transition-state theory on optB88-vdW//r2SCAN+rVV10 gives the reaction Hf(OiPr)4 → C12H27HfO4* + H* (by C-H scission; Hf(OiPr)4 = tetraisopropoxohafnium) at a full inhibitor layer of aniline (bound by aniline → C6H6N* + ½ H2; 2.7 per nm²) on bare tungsten(110) (surface cell area 1.48 nm², p = 10 Pa) (remark: not checked against measurements; with estimated vibrations) a decadic logarithm of the rate coefficient in s⁻¹ for reaction out of the adsorbed state at 250 °C of -3.2.
transition-state theory on rev-vdW-DF2//r2SCAN+rVV10 gives the reaction [C2H6N]* + Mo(cht)(CO)3 → [C2H6N]Mo(cht)(CO)2* + CO (Mo(cht)(CO)3 = tricarbonyl(cycloheptatriene)molybdenum) at a full inhibitor layer of bis(dimethylamino)dimethylsilane (bound by SiMe2(NMe2)2 → SiC4H12N* + C2H6N*; 1.1 per nm²), less one molecule per cell, on clean TiN(100) surface (surface cell area 1.78 nm², p = 10 Pa) (remark: not checked against measurements; a spectator ligand has slipped on or left its metal; an unconfirmed saddle; other bonds change too; with estimated vibrations) a decadic logarithm of the rate coefficient in s⁻¹ for reaction out of the adsorbed state at 250 °C of -12.7.
transition-state theory on rev-vdW-DF2//r2SCAN+rVV10 gives the reaction [C2H3O2]* + HfCpCl3 → Cl* + [C2H3O2]Hf(C5H5)Cl2* (HfCpCl3 = trichloro(cyclopentadienyl)hafnium) at a full inhibitor layer of acetic acid (bound by AcOH + OH* → C2H3O2* + H2O; 6.7 per nm²), less one molecule per cell, on amorphous HfO2 with 6.7 OH per nm² (1.19 nm² cell, gas at 10 Pa) (remark: not checked against measurements; an unconfirmed saddle; one patch of a glass that a learned potential made; other bonds change too; with estimated vibrations) a decadic logarithm of the rate coefficient in s⁻¹ for reaction out of the adsorbed state at 250 °C of 0.5.
transition-state theory on rev-vdW-DF2//r2SCAN+rVV10 gives the reaction [C7H5O2]* + Hf(NMe2)4 → NMe2* + [C7H5O2]Hf(NMe2)3 (Hf(NMe2)4 = tetrakis(dimethylamido)hafnium) at a full inhibitor layer of benzoic acid (bound by PhCOOH + NH2* → C7H5O2* + NH3; 4.3 per nm²) on a-Si3N4 with 4.3 NH2/nm² and 4.3 NH/nm² (surface cell area 1.16 nm², p = 10 Pa) (remark: not checked against measurements; from a constrained structure, not a true saddle; its edge-sharing tetrahedra may be unusually reactive; one patch of a glass that a learned potential made; the slab has a lower form; with estimated vibrations) a decadic logarithm of the rate coefficient in s⁻¹ for reaction out of the adsorbed state at 250 °C of -87.4.
transition-state theory on rev-vdW-DF2//r2SCAN+rVV10 gives the reaction Hf(NMe2)4 → C8H23HfN4* + H* (by C-H scission; Hf(NMe2)4 = tetrakis(dimethylamido)hafnium) at a full inhibitor layer of octylphosphonic acid (bound by OctPO3H2 → PC8H18O3* + ½ H2; 5.4 per nm²), less one molecule per cell, on bare copper(111) (surface cell area 1.48 nm², p = 10 Pa) (remark: not checked against measurements; from a constrained structure, not a true saddle; the inhibitors move aside, over an unknown barrier; the reference layer relaxed to a lower form; with estimated vibrations) a decadic logarithm of the rate coefficient in s⁻¹ for reaction out of the adsorbed state at 250 °C of -38.9.
transition-state theory on HSE06-D3(BJ)//r2SCAN+rVV10 gives the reaction Ru(acac)2(CO)2 → Ru(acac)2(CO)* + CO (Ru(acac)2(CO)2 = bis(acetylacetonato)dicarbonylruthenium) at a full inhibitor layer of acetic acid (bound by AcOH + OH* → C2H3O2* + H2O; 0.7 per nm²) on amorphous SiO2 with a methylated surface, used as a model of SiOCH, having 2.8 Si-CH3 and 1.4 OH per square nanometer (surface cell area 1.45 nm², p = 10 Pa) (remark: not checked against measurements; crowded by its periodic images; one patch of a glass that a learned potential made; the slab may have a lower form; with estimated vibrations) a decadic logarithm of the rate coefficient in s⁻¹ for reaction out of the adsorbed state at 250 °C of -7.2.
transition-state theory on optB88-vdW//r2SCAN+rVV10 predicts that the reaction Hf(NMe2)4 → Hf(NMe2)3* + NMe2* (Hf(NMe2)4 = tetrakis(dimethylamido)hafnium) on Ru(0001) surface with a full monolayer of hydrogen adsorbed at fcc sites (surface cell area 1.01 nm², p = 10 Pa) (remark: r2SCAN+rVV10 missed its lab check on sticking probabilities; another reaction may be faster; from a constrained structure, not a true saddle; with estimated vibrations) has a decadic logarithm of the rate coefficient in s⁻¹ for reaction out of the adsorbed state at 250 °C of 6.8.